DFT results

Calculations on a neutral Nb vacancy in Nb2CSb (R-3m) (28-atom cell) with DFT (PBEsol) yield an electronic density of states near the Fermi level (within about 0.4 eV) of 0.600 states/eV per atom.
With rVV10, we obtain for an As atom occupying a S lattice site (site 3 of 4) in monoclinic Sn3TaS8 (No. 12) (1 of 24 replaced) an electronic density of states near the Fermi level (within about 0.4 eV) of 0.193 states/eV per atom.
Calculations on Ga substituting for Si in Rh2AgSi (P4/mmm) (1 in 8) with r2SCAN+D3(BJ) yield an electronic density of states near the Fermi level (within about 0.4 eV) of 0.461 states/eV per atom.
With DFT (PBEsol), we obtain for a Ni atom occupying a Cu lattice site (next to 4 Cu, 2 Ge and 6 Zn) in monoclinic Zn5Cu6Ge (No. 10) (1 of 12 replaced) an electronic density of states near the Fermi level (within about 0.4 eV) of 0.260 states/eV per atom.
Calculations on a Ca atom occupying a Fe lattice site in awaruite (FeNi3) (1 of 8 replaced) with r2SCAN meta-GGA yield an electronic density of states near the Fermi level (within about 0.4 eV) of 0.562 states/eV per atom, a spin polarisation near the Fermi level of -53.07 %, a cell spin magnetic moment of 37.45 μ_B and a highest spin magnetic moment among all atomic sites of 3.177 μ_B.
With HSE06 hybrid DFT, we obtain for a neutral Sb monovacancy in monoclinic AgSbSe3 (No. 12) (calculated in a cell of 30 atoms) an electronic density of states near the Fermi level (within about 0.4 eV) of 0.323 states/eV per atom.
Calculations on W substituting for Ti (site 1 of 3) in NbTi5C6 (P-3m1) (1 in 20) with r2SCAN-L yield an electronic density of states near the Fermi level (within about 0.4 eV) of 0.255 states/eV per atom.
Calculations on a Sn atom occupying a Sb lattice site in tetragonal Ni2CoSb (No. 123) (12.5% Sn doping) with r2SCAN meta-GGA yield an electronic density of states near the Fermi level (within about 0.4 eV) of 0.858 states/eV per atom.
Calculations on triclinic ZrSc4O (No. 2) with r2SCAN meta-GGA yield an electronic density of states near the Fermi level (within about 0.4 eV) of 1.059 states/eV per atom.
With AM05, we obtain for a Cu atom occupying an Al lattice site (11-fold site) in δ-Al3Pd2 (16.7% Cu doping) an electronic density of states near the Fermi level (within about 0.4 eV) of 0.351 states/eV per atom.
Calculations on tetragonal GaAlNi2Y4 (No. 123) with DFT (PBEsol) yield an electronic density of states near the Fermi level (within about 0.4 eV) of 0.635 states/eV per atom and an E_mix (ref. Y2NiGa and Y2NiAl, both P4/mmm) of 5.051 meV atom⁻¹.
Calculations on a neutral interstitial C atom in hexagonal Sc2TeSe (No. 187) (calculated in a cell of 48 atoms) with DFT-LDA yield an electronic density of states near the Fermi level (within about 0.4 eV) of 0.704 states/eV per atom.
Calculations on a neutral O interstitial in Hf3CrAl2C2 (P3m1) (32-atom cell) with r2SCAN+rVV10 yield an electronic density of states near the Fermi level (within about 0.4 eV) of 0.336 states/eV per atom, a spin polarisation near the Fermi level of 11.70 %, a cell spin magnetic moment of 7.599 μ_B and a highest spin magnetic moment among all atomic sites of 2.146 μ_B.
With BEEF-vdW, we obtain for a neutral Ni antisite on the Zr site in trigonal Ni4Zr3Si2 (No. 157) (calculated in a cell of 27 atoms) an electronic density of states near the Fermi level (within about 0.4 eV) of 0.780 states/eV per atom.
With DFT-LDA, we obtain for Hf2Si (I4/mcm) an electronic density of states near the Fermi level (within about 0.4 eV) of 0.473 states/eV per atom.
With r2SCAN+SOC, we obtain for Cr substituting for Ni in B2 NiAl (Pm-3m) (6.25% Cr) an electronic density of states near the Fermi level (within about 0.4 eV) of 0.471 states/eV per atom, a cell spin magnetic moment of 3.277 μ_B, a highest spin magnetic moment among all atomic sites of 2.858 μ_B and a maximum absolute m_orb over all atomic sites of 0.013 μ_B.
Calculations on a neutral Ir vacancy in IrPt (P4/nmm) (32-atom cell) with MS-PBEl yield an electronic density of states near the Fermi level (within about 0.4 eV) of 1.064 states/eV per atom.
Calculations on tetragonal Al6Au2Ba2Si3 (No. 107) with r2SCAN+SOC yield an electronic density of states near the Fermi level (within about 0.4 eV) of 0.297 states/eV per atom.
Calculations on tetragonal ScCuSrN (No. 129) with BLYP yield an electronic density of states near the Fermi level (within about 0.4 eV) of 0.383 states/eV per atom.
With r2SCAN meta-GGA, we obtain for a La atom occupying a Zr lattice site in cubic Laves phase Co2Zr (1 of 8 replaced) an electronic density of states near the Fermi level (within about 0.4 eV) of 1.210 states/eV per atom.
With r2SCAN meta-GGA, we obtain for a neutral Cu vacancy in SrCu2SnSb2 (P-3m1) (24-atom cell) an electronic density of states near the Fermi level (within about 0.4 eV) of 0.231 states/eV per atom.
With DFT-LDA, we obtain for tetragonal Al2Co4NbTa (No. 123) an electronic density of states near the Fermi level (within about 0.4 eV) of 0.719 states/eV per atom, a spin polarisation near the Fermi level of -2.45 %, a highest spin magnetic moment among all atomic sites of 0.820 μ_B, a MCA energy (positive for easy-axis anisotropy) of 0.016 meV atom⁻¹, a uniaxial magnetocrystalline anisotropy constant Ku (positive for easy axis) of 0.195 MJ/m³ and an orbital magnetic moment of the most magnetic element of 0.044 μ_B.
With r2SCAN meta-GGA, we obtain for RhMnNi2Se8 (C2/m) (remark: not the ground state) an electronic density of states near the Fermi level (within about 0.4 eV) of 0.356 states/eV per atom, a spin polarisation near the Fermi level of 7.95 % and a highest spin magnetic moment among all atomic sites of 3.319 μ_B.
Calculations on Cd substituting for Zn in Ca3Pt7Zn2 (C2/m) (1 in 6) with HSE06 hybrid DFT yield an electronic density of states near the Fermi level (within about 0.4 eV) of 0.387 states/eV per atom.
Calculations on a W atom occupying a Ti lattice site (6-fold site) in monoclinic CuTi10Sb5 (No. 5) (1 of 20 replaced) with HSE06 hybrid DFT yield an electronic density of states near the Fermi level (within about 0.4 eV) of 0.541 states/eV per atom.
With r2SCAN meta-GGA, we obtain for trigonal Zn8Ti3Zr (No. 156) an electronic density of states near the Fermi level (within about 0.4 eV) of 0.438 states/eV per atom, a spin polarisation near the Fermi level of -7.21 % and a highest spin magnetic moment among all atomic sites of 1.435 μ_B.
Calculations on CaTi2O4-type Fe3O4 with r2SCAN meta-GGA (remark: not the ground state) yield an electronic density of states near the Fermi level (within about 0.4 eV) of 0.306 states/eV per atom, a spin polarisation near the Fermi level of -96.05 % and a highest spin magnetic moment among all atomic sites of 3.948 μ_B. Measurements on Fe3O4 (Fd-3m) find an ordered moment of 3.82 μB (single crystal, for Fe, 298 K, A (tetrahedral) site, 1.2% Ti, room temperature uncertain).
With r2SCAN meta-GGA, we obtain for trigonal Mo2C (No. 162) an electronic density of states near the Fermi level (within about 0.4 eV) of 0.634 states/eV per atom.
Calculations on rhombohedral TiZr3Hf3N8 (No. 166) with DFT-LDA yield an electronic density of states near the Fermi level (within about 0.4 eV) of 0.240 states/eV per atom.
Calculations on PdTe2 (P-3m1) with LDA (VWN) yield an electronic density of states near the Fermi level (within about 0.4 eV) of 0.502 states/eV per atom.
Calculations on trigonal Sn4NbS6Se4 (No. 156) with r2SCAN meta-GGA yield an electronic density of states near the Fermi level (within about 0.4 eV) of 0.172 states/eV per atom.
Calculations on tetragonal MnW3V4 (No. 123) with SOGGA11 yield an electronic density of states near the Fermi level (within about 0.4 eV) of 0.705 states/eV per atom.